Computed values

crystal; symmetry; theory; atomic volume [Å³ per atom]
In2Ga4Te3S3; Cm, no. 8; MACE-MPA-0+D3(BJ) (machine-learned potential); 26.4